Simulation summary

compound & space group & system & functional & remark & result \\
\hline
Ga adsorbed on free-standing single-layer 2H-MoS2 & - & - & r2SCAN+rVV10 & depends on the cell's size; a carrier spreads over the cell; such values missed their lab check & transition level above valence band (+1/0) 1.34 eV; transition level below conduction band (+1/0) 0.42 eV; transition level relative to the vacuum level (+1/0) -4.82 eV \\
ZB GaAs & - & Be substituting for Ga paired with an As vacancy defect, total magnetic moment 1 μB for q = -1 and 0 μB for q = -2 & HSE06 & one charge is never the lowest (negative U); the pair isn't bound at some charges & transition level above valence band (-1/-2) 1.09 eV; transition level below conduction band (-1/-2) 0.26 eV \\
ordered Ga0.875Al0.125As & #216 & Sb substituting for Al, ordered alloy & r2SCAN with HSE06 band edges & spin-orbit coupling matters here, and is left out & transition level above valence band (+2/+1) 0.73 eV; transition level below conduction band (+2/+1) 0.75 eV; transition level above valence band (+1/0) 1.22 eV; transition level below conduction band (+1/0) 0.26 eV \\
4H-SiC & - & Be substituting for Si paired with Ti substituting for Si, energetically preferred configuration in each charge state & r2SCAN & not checked against measurements & transition level above valence band (-1/-2) 0.80 eV; pressure coefficient of the transition level's height above the valence band (-1/-2) -1 meV/GPa; pressure coefficient of the transition level's depth below the conduction band (-1/-2) 4 meV/GPa \\
Si-I & - & Au on a lattice site paired with B on a lattice site, energetically preferred configuration in each charge state & HSE06 & the spin is unsure; the pair may not be bound & transition level above valence band (0/-1) 0.62 eV; pressure coefficient of the transition level's height above the valence band (0/-1) 14 meV/GPa; pressure coefficient of the transition level's depth below the conduction band (0/-1) -32 meV/GPa \\
antiferrodistortive SrTiO3 & - & Re substituting for Ti, total magnetic moment 2 μB for q = +1 and 3 μB for q = 0 & HISS & depends on the cell's size; may include a distortion of the host itself; this method missed its lab check & transition level above valence band (+1/0) 2.84 eV; transition level below conduction band (+1/0) 1.22 eV \\
zircon (ZrSiO4) & - & interstitial C atom & r2SCAN with HSE06 band edges & a lower state may be missing; an unsure finite-size correction; the host's gap may be too narrow & transition level above valence band (+4/+2) 2.35 eV; transition level below conduction band (+4/+2) 4.10 eV \\
InAl3As4 & P-43m & interstitial C, an ordered alloy & HSE06 & a lower state may be missing; this method missed its lab check & transition level above valence band (+1/0) 0.88 eV; transition level below conduction band (+1/0) 1.27 eV; transition level above valence band (0/-1) 1.39 eV; transition level below conduction band (0/-1) 0.76 eV \\
zinc blende InP & - & Na substituting for In, total magnetic moment 1 μB for q = -1 and 0 μB for q = -2 & r2SCAN & this method missed its lab check & transition level above valence band (-1/-2) 0.36 eV; transition level below conduction band (-1/-2) 0.68 eV \\
cubic BAs & F-43m & vanadium (V, which isn't a vacancy) on B's site, net spin 2 μB at charge 0 and 3 μB at charge -1, in a metastable form at charge -1 & HSE06 & - & transition level above valence band (0/-1) 1.62 eV; transition level below conduction band (0/-1) 0.21 eV \\
rhombohedral InSe & - & interstitial Co atom & DD-RSH-CAM & a lower state may be missing; less sure for a partly filled d or f shell; this method missed its lab check & transition level above valence band (+2/+1) 1.05 eV; transition level below conduction band (+2/+1) 0.39 eV \\
wurtzite GaN & P63mc & As on N's site next to As on N's site, net spin 0 μB at charge +2 and 1 μB at charge +1 & HISS & this method missed its lab check & transition level above valence band (+2/+1) 1.41 eV; transition level below conduction band (+2/+1) 2.65 eV \\
θ-Al2O3 & C2/m & vacancy of Al, on the Al site with 4 O neighbours at a mean 1.77 Å, net spin 2 μB at charge +1 and 3 μB at charge 0 & HISS & the spin is unsure; this method missed its lab check & transition level above valence band (+1/0) 1.50 eV; transition level below conduction band (+1/0) 6.34 eV \\
2H-MoSe2 & P63/mmc & Ag on Mo's site & r2SCAN+rVV10 with HSE06 band edges & less sure for a partly filled d or f shell; a charge may not be stable & transition level above valence band (-1/-2) 1.10 eV; transition level below conduction band (-1/-2) 0.29 eV \\
InAl3P4 & P-43m & interstitial Mo, an ordered alloy & HSE06 & a lower state may be missing; less sure for a partly filled d or f shell; the host's gap may be too narrow; this method missed its lab check & transition level above valence band (+2/+1) 0.63 eV; transition level below conduction band (+2/+1) 1.77 eV; transition level above valence band (+1/0) 1.27 eV; transition level below conduction band (+1/0) 1.13 eV \\
galena (PbS) & #225 & W substituting for Pb & HSE06 & spin-orbit coupling matters here, and is left out; less sure for a partly filled d or f shell; a charge may not be stable; this method missed its lab check & transition level above valence band (+4/+3) 0.23 eV; transition level below conduction band (+4/+3) 0.57 eV; transition level above valence band (+3/+2) 0.35 eV; transition level below conduction band (+3/+2) 0.46 eV; transition level above valence band (+2/+1) 0.53 eV; transition level below conduction band (+2/+1) 0.28 eV \\
ordered In0.5Al0.5P & #115 & Cd substituting for In & r2SCAN with HSE06 band edges & may be too deep; only probably shallow; this method missed its lab check & transition level above valence band (0/-1) 0.14 eV; transition level below conduction band (0/-1) 2.12 eV \\
ordered Mg0.75Cd0.25Te & #215 & Ge substituting for Te, ordered alloy & r2SCAN+rVV10 with HSE06 band edges & spin-orbit coupling matters here, and is left out; a charge may not be stable; an unsure finite-size correction; the host's gap may be too narrow & transition level above valence band (+4/+2) 0.26 eV; transition level below conduction band (+4/+2) 2.49 eV \\
A-type La2O3 & - & Ni substituting for La, total magnetic moment 6 μB for q = +3 and 5 μB for q = +2 & HSE06 & the same atoms are lower as another defect; the spin is unsure; the host itself traps this carrier about as well & transition level above valence band (+3/+2) 0.50 eV; transition level below conduction band (+3/+2) 4.74 eV \\
Si2CN4 & Aea2 & Zn on Si's site & r2SCAN with HSE06 band edges + a polaron self-interaction correction & the host's gap may be too narrow & transition level above valence band (-1/-2) 2.41 eV; transition level below conduction band (-1/-2) 3.36 eV \\
ordered Ga0.75Al0.25P & #215 & interstitial Au atom, ordered alloy & DD-RSH-CAM & a lower state may be missing; spin-orbit coupling matters here, and is left out; less sure for a partly filled d or f shell; this method missed its lab check & transition level above valence band (+1/-1) 1.67 eV; transition level below conduction band (+1/-1) 0.71 eV \\
ordered GeSe0.75S0.25 & #2 & interstitial H atom, ordered alloy & HSE06 & a lower state may be missing & transition level above valence band (+1/-1) 0.94 eV; transition level below conduction band (+1/-1) 0.53 eV \\
stibnite Sb2S3 & #62 & Ag substituting for Sb, substitutional on Wyckoff letter c (multiplicity 4), sulfur coordination number 6, mean neighbour distance 2.84 Å & HSE06 & a lower state may be missing; less sure for a partly filled d or f shell & transition level above valence band (0/-2) 0.54 eV; transition level below conduction band (0/-2) 1.29 eV \\
wurtzite InN & - & Au substituting for In & r2SCAN with HSE06 band edges & an unsure finite-size correction; spin-orbit coupling matters here, and is left out; less sure for a partly filled d or f shell; this method missed its lab check & transition level above valence band (+2/+1) 0.40 eV; transition level below conduction band (+2/+1) 0.28 eV \\